Calculated properties

Task: estimate the HSE06 (partly with r²SCAN force constants) + T-matrix result for the point defect N_O in α-Ga2O3 (in the q = -1 charge state) (remark: not checked against measurements; the defect's scattering is probably a little low; a charged defect's resonance can depend on the cell's size).
Answer: frequency of the lowest phonon-scattering resonance, sharp or broad, determined from scattering phase shifts 4.1 THz

Q: What does r²SCAN + T-matrix give for the point defect La_Al in alpha-Al2O3 (space group R-3c) (neutral, La relaxed off-center) (remark: not checked against measurements)?
A: The frequency of the lowest phonon-scattering resonance, sharp or broad, determined from scattering phase shifts is 3.6 THz.

Task: estimate the PBEsol (partly with r²SCAN force constants) + T-matrix result for the point defect Pb_Mg in rock-salt MgO (electrically neutral) (remark: not checked against measurements).
Answer: frequency of the lowest phonon-scattering resonance, sharp or broad, determined from scattering phase shifts 2.8 THz

Q: What does PBEsol (partly with r²SCAN force constants) + T-matrix give for the point defect Rh_Si in diamond cubic Si (space group Fd-3m) (electrically neutral, paramagnetic with 1 unpaired e⁻) (remark: not checked against measurements; leaves out scattering by the defect's spin or reorientation; rough, as its electronic state depends on the k-points)?
A: The frequency of the lowest phonon-scattering resonance, sharp or broad, determined from scattering phase shifts is 1.8 THz.

Q: What does PBEsol (partly with r²SCAN force constants) + T-matrix give for the point defect N_i in diamond (C) (electrically neutral, paramagnetic with 1 unpaired e⁻) (remark: not checked against measurements; leaves out scattering by the defect's spin or reorientation; from a small supercell, whose images affect the defect strongly)?
A: The frequency of the lowest phonon-scattering resonance, sharp or broad, determined from scattering phase shifts is 10 THz.

Task: estimate the r²SCAN + T-matrix result for the point defect Fe_C in 4H-SiC (4H structure, Fe displaced from the quasi-cubic C site on relaxation, defect charge +2, 2 unpaired spins) (remark: not checked against measurements; the defect's scattering is probably a little low; a charged defect's resonance can depend on the cell's size; leaves out scattering by the defect's spin or reorientation).
Answer: frequency of the lowest phonon-scattering resonance, sharp or broad, determined from scattering phase shifts 3.9 THz

Task: estimate the r²SCAN + T-matrix result for H on P's site in zinc-blende GaP (space group F-43m) (neutral, H relaxed off the site, like an interstitial beside a vacancy) (remark: not checked against measurements).
Answer: frequency of the lowest phonon-scattering resonance, sharp or broad, determined from scattering phase shifts 2.2 THz

Task: estimate the HSE06 (partly with r²SCAN force constants) + T-matrix result for the point defect Hf_Si in zinc-blende GeSi (space group F-43m) (ordered approximant, zero net defect charge) (remark: not checked against measurements; from a small supercell, whose images affect the defect strongly; the real, disordered material conducts heat much less well).
Answer: frequency of the lowest phonon-scattering resonance, sharp or broad, determined from scattering phase shifts 1.7 THz

Task: estimate the PBEsol (partly with r²SCAN force constants) + T-matrix result for the point defect As_O in bixbyite In2O3 (space group Ia-3) (relaxed off-site As configuration, +1 charge state) (remark: not checked against measurements; the defect's scattering is probably a little low; a charged defect's resonance can depend on the cell's size).
Answer: frequency of the lowest phonon-scattering resonance, sharp or broad, determined from scattering phase shifts 2.0 THz

Task: estimate the PBEsol (partly with r²SCAN force constants) + T-matrix result for the point defect Na_Zn in wurtzite ZnO (space group P63mc) (in the q = -1 charge state) (remark: not checked against measurements; the defect's scattering is probably a little low; a charged defect's resonance can depend on the cell's size).
Answer: frequency of the lowest phonon-scattering resonance, sharp or broad, determined from scattering phase shifts 5.0 THz

Task: estimate the r²SCAN + T-matrix result for the point defect Al_i in zinc-blende InAs (space group F-43m) (in the q = +3 charge state) (remark: not checked against measurements; the defect's scattering is probably a little low; a charged defect's resonance can depend on the cell's size; the host's gap nearly or wholly closes in this functional).
Answer: frequency of the lowest phonon-scattering resonance, sharp or broad, determined from scattering phase shifts 2.3 THz

Q: What does PBEsol (partly with r²SCAN force constants) + T-matrix give for Ca on Ga's site in zinc-blende GaAs (space group F-43m) (charge -1) (remark: not checked against measurements; the defect's scattering is probably a little low; a charged defect's resonance can depend on the cell's size; from a small supercell, whose images affect the defect strongly)?
A: The frequency of the lowest phonon-scattering resonance, sharp or broad, determined from scattering phase shifts is 1.1 THz.

Task: estimate the r²SCAN + T-matrix result for the point defect Si_i in diamond-cubic Ge (electrically neutral) (remark: not checked against measurements).
Answer: frequency of the lowest phonon-scattering resonance, sharp or broad, determined from scattering phase shifts 1.4 THz

Q: What does HSE06 (partly with r²SCAN force constants) + T-matrix give for the point defect In_B in cubic BAs (space group F-43m) (electrically neutral) (remark: not checked against measurements; from a small supercell, whose images affect the defect strongly)?
A: The frequency of the lowest phonon-scattering resonance, sharp or broad, determined from scattering phase shifts is 2.9 THz.

Task: estimate the PBEsol (partly with r²SCAN force constants) + T-matrix result for the point defect H_i in wurtzite BeO (in the q = +1 charge state) (remark: not checked against measurements; the defect's scattering is probably a little low; a charged defect's resonance can depend on the cell's size; rough, as an atom is too loosely held to be harmonic).
Answer: frequency of the lowest phonon-scattering resonance, sharp or broad, determined from scattering phase shifts 3.4 THz

Task: estimate the HSE06 (partly with r²SCAN force constants) + T-matrix result for the point defect P_Ga in ZnInGaO4 (space group R3m) (ordered approximant, net defect charge +2 e) (remark: not checked against measurements; the defect's scattering is probably a little low; a charged defect's resonance can depend on the cell's size; the real, disordered material conducts heat much less well).
Answer: frequency of the lowest phonon-scattering resonance, sharp or broad, determined from scattering phase shifts 4.1 THz